DFT-PBEsol run on ZnZrF6 (R-3m), on the lattice of CdZrF6 finished: Hill-averaged shear modulus GH = 15.38 GPa, E_VRH = 40.63 GPa, Voigt-Reuss-Hill Poisson ratio ν_VRH = 0.320, longitudinal wave velocity of the polycrystalline aggregate = 4.391 km/s, transverse sound velocity vt of the polycrystalline aggregate = 2.257 km/s
MACE-MPA-0 (machine-learned potential) run on HfN₄TiZr₂ (C2, monoclinic) finished: Hill-averaged shear modulus GH = 132.4 GPa, E_VRH = 340.0 GPa, maximum zone-centre vibrational frequency of the computational cell = 544.2 cm-1, energy difference ΔE with respect to the Pmmm ordered configuration = -9.545 meV/atom, Voigt-Reuss-Hill Poisson ratio ν_VRH = 0.284, longitudinal wave velocity of the polycrystalline aggregate = 7.245 km/s
MACE-MPA-0 (machine-learned potential) run on Co₂MnZn₃ (Cmmm, orthorhombic) finished: Hill-averaged shear modulus GH = 51.84 GPa, E_VRH = 137.2 GPa, Voigt-Reuss-Hill Poisson ratio ν_VRH = 0.324, longitudinal wave velocity of the polycrystalline aggregate = 4.982 km/s, transverse sound velocity vt of the polycrystalline aggregate = 2.545 km/s, Debye temperature from elastic constants = 363.3 K
MACE-MPA-0 (machine-learned potential) run on CrCuTe₂ (Cm, monoclinic) (remark: not the ground state) finished: Hill-averaged shear modulus GH = 23.42 GPa, E_VRH = 62.28 GPa, maximum zone-centre vibrational frequency of the computational cell = 220.4 cm-1, Voigt-Reuss-Hill Poisson ratio ν_VRH = 0.330, longitudinal wave velocity of the polycrystalline aggregate = 3.815 km/s, transverse sound velocity vt of the polycrystalline aggregate = 1.923 km/s
SevenNet-l3i5 (machine-learned potential) run on Co₄FeGa₅ (P4/mmm, tetragonal) finished: Hill-averaged shear modulus GH = 56.66 GPa, E_VRH = 153.1 GPa, C11 = 216.1 GPa, C12 = 150.2 GPa, C13 = 148.3 GPa, C33 = 215.1 GPa
PET-MAD-S 1.6 (machine-learned potential) run on O₆P₂Ra (P3̄1m, trigonal) finished: Hill-averaged shear modulus GH = 67.68 GPa, E_VRH = 172.9 GPa, C11 = 305.6 GPa, C12 = 93.54 GPa, C13 = 57.04 GPa, C33 = 185.0 GPa
PET-OMat-S (machine-learned potential) run on CrMn₈Ta₆V (I4/mmm, tetragonal) finished: Hill-averaged shear modulus GH = 100.9 GPa, E_VRH = 260.0 GPa, C11 = 330.9 GPa, C12 = 169.2 GPa, C13 = 111.5 GPa, C33 = 393.9 GPa
PET-OMAD-S (machine-learned potential) run on Al₄InRu₅ (P4/mmm, tetragonal) finished: Hill-averaged shear modulus GH = 92.75 GPa, E_VRH = 240.7 GPa, C11 = 286.9 GPa, C12 = 148.5 GPa, C13 = 156.8 GPa, C33 = 284.3 GPa